{"formula": "LaCN2Br", "sg": "P21/m", "xc": "LDA", "remark": "doubtful: it includes the strain energy of another functional's geometry", "formation enthalpy [eV/atom]": -1.4}
{"formula": "NiGe2", "sg": "Pnnm, #58", "xc": "HSE06", "formation enthalpy [eV/atom]": -0.1}
{"formula": "Ta2Nb2AsP3", "sg": "Cm, #8", "xc": "r2SCAN+SOC", "formation enthalpy [eV/atom]": -1.0}
{"formula": "AlNb2GaSb2", "sg": "P-4m2", "xc": "PET-OMat-S (machine-learned potential)", "formation enthalpy [eV/atom]": -0.2}
{"formula": "Cu3TiS2Te2", "sg": "Cmm2", "xc": "PET-OMAD-S (machine-learned potential)", "formation enthalpy [eV/atom]": -0.5}
{"formula": "AgAlSeS", "sg": "Cc, #9", "xc": "rev-vdW-DF2", "formation enthalpy [eV/atom]": -0.7}
{"formula": "ScNiGe", "sg": "P-62m", "xc": "r²SCAN", "formation enthalpy [eV/atom]": -0.8}
{"formula": "B7NAs6", "sg": "R3, #146", "xc": "r²SCAN", "formation enthalpy [eV/atom]": -0.1}
{"formula": "Sr2CaMoO6", "sg": "C2/m", "xc": "r²SCAN", "formation enthalpy [eV/atom]": -2.9}
{"formula": "Hf2CrN", "sg": "Immm, #71", "xc": "LDA", "formation enthalpy [eV/atom]": -0.9}
{"formula": "ZnPSe3", "sg": "R-3, #148", "xc": "PBEsol+D3(BJ)", "formation enthalpy [eV/atom]": -0.2}
{"formula": "La4AsTe3", "sg": "Cmmm, #65", "xc": "GGA-PBEsol", "formation enthalpy [eV/atom]": -1.6}
{"formula": "SnO2", "sg": "C2/m, #12", "xc": "LDA", "remark": "doubtful: it includes the strain energy of another functional's geometry", "formation enthalpy [eV/atom]": -2.0, "observed": "SnO2 (rutile, P42/mnm): formation enthalpy -138.8 kcal/mol"}
{"formula": "spinel CaIn2S4", "xc": "r²SCAN", "formation enthalpy [eV/atom]": -1.2}
{"formula": "ZrHfSe4", "sg": "C2/m, #12", "xc": "r²SCAN", "remark": "doubtful: it includes the strain energy of another functional's geometry", "formation enthalpy [eV/atom]": -1.6}
{"formula": "Ba2Ga4TeSe7", "sg": "Pm, #6", "xc": "r²SCAN", "formation enthalpy [eV/atom]": -1.2}